Ta2W2MoN5 [P-6m2], Zr substituting for Ta, 1 in 8; DFT (PBEsol) (remark: doubtful: the cells may differ in a second way, such as a distortion that only some of them made, so their differences needn't come from the stated change); mean density of states in a window of roughly ±0.4 eV centred on EF: 0.316 states/eV per atom
Y4Ga2O [I4/mmm], (100) surface, 9.0 Å film; DFT (PBEsol) (remark: doubtful: the cells may differ in a second way, such as a distortion that only some of them made, so their differences needn't come from the stated change); WF: 2.86 eV
ZrTiPd2, film, in (110) orientation,, ~13 Å thick, indexed on the ordered crystal's axes; v2-sregTM; mean density of states in a window of roughly ±0.2 eV centred on EF: 1.010 states/eV per atom
hexagonal GaTe [P63/mmc, #194], Ag at the Te position (Ag_Te), substitution level 1/16; r²SCAN+D3(BJ); lattice constant a: 4.051 angstrom; cell parameter along the c axis: 16.77 angstrom; avg. dopant–NN distance (3 neighbors): 2.593 angstrom; per-atom volume change ΔV/V0: -2.200 %
SiN2 [Pa-3], Cu substituting for Si, 1 in 8; LAK; net spin magnetization integrated over the cell: 1 μ_B; max. atomic spin moment ms: 0.496 μ_B
YPdAu4 [R3m]; DFT (PBEsol); mean density of states in a window of roughly ±0.4 eV centred on EF: 0.425 states/eV per atom
Ta4GaAlC2 [P-6m2, #187], B at the C position (B_C), substitution level 1/8; HSE06 hybrid DFT (remark: doubtful: it includes the strain energy of another functional's geometry); substitution energy E_sub: 0.04 eV
Cr4Fe5(110) slab [I4/mmm, #139], 11.8 Å slab; r2SCAN meta-GGA; nearest-neighbor distance averaged over all atoms: 2.381 angstrom; vertical distance between the film's topmost and bottommost nuclei: 10.05 angstrom; separation of the closest pair of atoms: 2.182 angstrom
NaTaBr6 [C2/m, #12]; rVV10 (remark: without LO-TO splitting); maximum zone-center phonon frequency (no LO-TO splitting): 217 cm⁻¹
AgAlS2 [P3m1, #156], Te at the Ag position (Te_Ag), substitution level 1/9; r²SCAN+rVV10; calculated largest gap near EF: 1.620 eV; calculated HOMO-LUMO energy gap ΔEHL: 0.000 eV; vs experiment: undoped AgAlS2 (chalcopyrite, I-42d): band gap 3.13 eV
AgInSe2, (11-20) film, about 9 Å thick (on the ordered crystal's own axes), with Te for the outermost Se; DFT (PBEsol); electron affinity χ: 4.59 eV
InGa2Sb3(010) slab [Cmc21, #36], 11.4 Å slab; HISS; electron affinity χ: 4.01 eV
L12 Ni3Sn [Pm-3m, #221], W at the Sn position (W_Sn), substitution level 1/8; rev-vdW-DF2 (remark: doubtful: it includes the strain energy of another functional's geometry); substitution energy E_sub: -0.55 eV
Ga2AlPAs2 [Imm2], (010) surface, 5.9 Å film; MS2; ionisation energy: 5.60 eV
LaNi2O4 [I41/a, #88]; CAM-B3LYP; calculated largest gap near EF: 0.333 eV; calculated HOMO-LUMO energy gap ΔEHL: 0.000 eV; max. atomic spin moment ms: 0.610 μ_B
GdOs2(10-10) slab [P63/mmc, #194], 13.7 Å slab; r2SCAN meta-GGA; calculated bandgap: 0.00 eV
CoCuAl2 [Fm-3m, #225], Zn at the Cu position (Zn_Cu), substitution level 1/8; DFT-LDA (remark: doubtful); substitution energy E_sub: 0.69 eV
BaOsTeO6 [P312, #149], neutral Ne interstitial (Ne_i), 27-atom simulation cell; DFT (PBEsol); net spin magnetization integrated over the cell: 5.999 μ_B; max. atomic spin moment ms: 1.511 μ_B
Y3NiSn5(10-10) slab [P-62m, #189], 13.3 Å slab; DFT-LDA; calculated bandgap: 0.00 eV
ZnTe2V2O10 [P-1], neutral O vacancy (site 1 of 5), 30-atom cell; HSE06 hybrid DFT (remark: doubtful: differences from other cells or methods may come from unequal k-meshes, smearings or other settings); max. atomic spin moment ms: 0.785 μ_B
PdAuAgCu [P4mm, #99], Zn at the Au position (Zn_Au), substitution level 1/8; DFT (PBEsol); mean density of states in a window of roughly ±0.4 eV centred on EF: 0.337 states/eV per atom
SnGe6Si [Pm, #6], In at the Sn position (In_Sn), substitution level 1/4; HSE06 hybrid DFT; calculated HOMO-LUMO energy gap ΔEHL: 0.000 eV
TiRu3Al2, film, in (010) orientation,, ~13 Å thick ({110} of the parent cubic lattice), outermost Al replaced by Ag; HSE06 hybrid DFT; WF: 4.59 eV
Co3Si [P63/mmc, #194], Nb at the Co position (Nb_Co), substitution level 1/18; r²SCAN+rVV10; mean density of states in a window of roughly ±0.4 eV centred on EF: 0.997 states/eV per atom